First-principles data

tetragonal CdSnO2 (P4mm) (under an applied pressure of 2 GPa) was studied in r2SCAN+D3(BJ), where its lowest optical phonon at the zone centre (negative if imaginary) equals 115.3 cm⁻¹.

Pb2HgS2Te (P3m1) was studied in r2SCAN, where its lowest optical phonon at the zone centre (negative if imaginary) equals 28.04 cm⁻¹.

cubic Hg2Nb2O7 (Fd-3m) (biaxially strained by +1% in the (001) plane) was studied in PBE, where its lowest optical phonon at the zone centre (negative if imaginary) equals -119.5 cm⁻¹.

cubic CaCNi3 (Pm-3m) was studied in MACE-MPA-0 (machine-learned potential), where its lowest optical phonon at the zone centre (negative if imaginary) equals -82.67 cm⁻¹.

LiAgO (F-43m) was studied in MACE-MPA-0 (machine-learned potential), where its lowest optical phonon at the zone centre (negative if imaginary) equals 95.62 cm⁻¹.

As measured, unstrained MgS (B1, Fm-3m) has a refractive index of 2.271 (at 589 nm). As measured, unstrained MgS (rock-salt, Fm-3m) has an electronic permittivity of 5.11. Within LDA, rock-salt magnesium monosulfide (Fm-3m) (biaxially strained by -1% in the (001) plane) is found to have a lowest optical phonon at the zone centre (negative if imaginary) of 237.4 cm⁻¹, a mean electronic relative permittivity of 5.510, a long-wavelength refractive index (mean over directions) of 2.347 and a birefringence (extraordinary less ordinary index) of 0.009.

Within LDA, hexagonal ordered W0.5Mo0.5S2 (P-6m2) (under an applied pressure of 1.5 GPa) is found to have a lowest optical phonon at the zone centre (negative if imaginary) of 38.22 cm⁻¹.

Within r2SCAN+D3(BJ), trigonal ordered Sn0.125Si0.875C (P3m1) (-3% axial strain in the [0001] direction) is found to have a lowest optical phonon at the zone centre (negative if imaginary) of 80.68 cm⁻¹, a mean electronic relative permittivity of 6.837, a long-wavelength refractive index (mean over directions) of 2.615 and a birefringence (extraordinary less ordinary index) of 0.036.

TiSiO4 (Cmmm) (+0.8% biaxial strain in the (010) plane) was studied in PBE, where its lowest optical phonon at the zone centre (negative if imaginary) equals -96.94 cm⁻¹.

Janus SnSSe (P3m1) was studied in PBE+D3(BJ), where its lowest optical phonon at the zone centre (negative if imaginary) equals 142.7 cm⁻¹.

RuPtGeSi (P21) was studied in PET-OMat-S (machine-learned potential), where its lowest optical phonon at the zone centre (negative if imaginary) equals 54.64 cm⁻¹.

Within PET-MAD-S 1.6 (machine-learned potential), tetragonal Ta3Ti2C5 (I4/mmm) is found to have a lowest optical phonon at the zone centre (negative if imaginary) of 79.41 cm⁻¹.

Within PET-MAD-S 1.6 (machine-learned potential), rhombohedral La3Ir8Ag (R3m) is found to have a lowest optical phonon at the zone centre (negative if imaginary) of 43.72 cm⁻¹.

In experiments on unstrained SnO2 (P42/mnm), the electronic permittivity is 4.1 (approximate value). In experiments on unstrained SnO2 (rutile, P42/mnm), the refractive index is 2.006. alpha-PbO2-type tin(IV) oxide (-1.5% axial strain in the [100] direction) was studied in PBEsol, where its lowest optical phonon at the zone centre (negative if imaginary) equals 136.9 cm⁻¹, its mean electronic relative permittivity equals 4.814 and its long-wavelength refractive index (mean over directions) equals 2.194.

trigonal CaBe2CS (P3m1) was studied in revPBE, where its lowest optical phonon at the zone centre (negative if imaginary) equals 170.8 cm⁻¹.

Within PBE, InGa2Al3N6 (P3m1) (-0.8% biaxial strain in the (10-10) plane) is found to have a lowest optical phonon at the zone centre (negative if imaginary) of 67.01 cm⁻¹.